r²SCAN + spin-orbit coupling gives K2Y(CO3)(PO4) in P21/m, #11 a spin-orbit-induced spin splitting in the valence band of 0.00 meV, a valence-band spin-splitting constant of 0.00 eV Å, a CB spin splitting of 0.00 meV and a spin-splitting strength α in the conduction band of 0.00 eV Å. r²SCAN gives Ir3GeB in P21/m, #11 a bulk modulus of 273 GPa. r²SCAN gives Ca2YBiO6 in R3 an Y 4d PDOS per atom integrated over occupied states of 1.2, a mean energy of the filled yttrium 4d states measured from the valence band edge of -1.84 eV, a Bi 6s PDOS per atom integrated over occupied states of 1.0, a mean energy of the filled bismuth 6s states measured from the valence band edge of -7.96 eV, a Bi 6p PDOS per atom integrated over occupied states of 1.1 and a mean energy of the filled bismuth 6p states measured from the valence band edge of -3.33 eV. r²SCAN predicts that V6MoCr in Cmmm, #65 has a maximum sphere-projected spin moment of 1.62 Bohr magnetons. r²SCAN predicts that Ba2Mg4AgSn3 in P-4m2, #115 has an E_form of -0.49 eV per atom. r²SCAN predicts that ZrCu9 in C2/m has a mean atoms-in-molecules (AIM) charge on Zr of 1.54 e and a mean atoms-in-molecules (AIM) charge on Cu of -0.17 e. r²SCAN gives Hf3AlB4 in Pmmm an avg. Im ε_inter for λ from 800 to 2500 nm of 29. r²SCAN+rVV10 predicts that Rb2LaPmSe4 in P2/m, #10 has an electric field gradient Vzz at La of 4.17 ×10²¹ V/m², a quadrupole asymmetry parameter for lanthanum of 0.15, an absolute value of the nuclear quadrupole coupling constant of lanthanum of 20.8 MHz and a highest zero-field quadrupole resonance frequency of the La nuclei of 4.44 MHz. r²SCAN+rVV10 shifted to the HSE06 gap predicts that CaPtCl6 in C2/c has a direct absorption onset at α = 1 μm⁻¹ of 3.42 eV, a computed absorption onset energy minus bandgap of 0.13 eV, a direct absorption onset at α = 10 μm⁻¹ of 3.59 eV, an absorption coefficient at 589 nm from direct transitions of 0.00 per μm and an ideal PCE at 0.5 μm absorber thickness (direct transitions only) of 1.7 %. r²SCAN predicts that Ti2V5Mo4 in C2/m has a dNN(V–Mo) of 2.49 Å and a dNN(Ti–V) of 2.71 Å. r²SCAN+rVV10 gives CsRb2Br3 in Immm, #71 an effective mass of holes in the b direction of 1.8 mₑ, a c-axis hole mass mh,c of 4.6 mₑ and a mh* (∥ a) of 4.8 mₑ. r²SCAN gives MoFeB2 in Amm2, #38 a partial DOS of Mo 4d states at EF per eV and Mo atom of 0.64, a partial DOS of Fe 3d states at EF per eV and Fe atom of 0.73 and a partial DOS of B 2p states at EF per eV and B atom of 0.082. r²SCAN gives Y6RhZn in I4/mmm, #139 a ρ × λ (worst axis) of 32.6 ×10⁻¹⁶ Ω m². r²SCAN gives BaNiRuP2 in I-4m2, #119 a Re(ε) at 633 nm of 0.23 and an imaginary dielectric function ε2(633 nm) of 12. r²SCAN gives Y(CN2)F in P21/m, #11 an electron effective mass mn* (density of states) of 1.6 mₑ, a NC (300 K) of 4.9e+19 per cm³, an energy of the next conduction band above the lowest one of 0.62 eV, a mh of 0.92 mₑ, a valence band DOS mass of 2.4 mₑ and a valence band effective density of states Nv at 300 K of 9.4e+19 per cm³. r²SCAN predicts that delafossite CuInO2 has an electric field gradient Vzz at Cu of -8.62 ×10²¹ V/m², a quadrupole asymmetry parameter for copper of 0.00, an absolute value of the nuclear quadrupole coupling constant of copper of 45.9 MHz, a highest zero-field quadrupole resonance frequency of the Cu nuclei of 22.9 MHz, an electric field gradient Vzz at In of 7.78 ×10²¹ V/m² and a quadrupole asymmetry parameter for indium of 0.00.